Calculated properties

Calculations on S on C's site next to Si on C's site in 4H-SiC (P63mc) (4H polytype, charge 0, on the C site with 4 Si at 1.88 to 1.90 Å and the C site with 4 Si at 1.89 Å, atom: Si with 4 Si at 2.14 to 2.16 Å, part of the defect) with HSE06 ΔSCF on r2SCAN geometries (remark: such values missed their lab check; the frozen core may make Si's shifts 10 to 20% too large) yield a ΔE_B(Si 2p) relative to the perfect-crystal Si site average of -2.78 eV.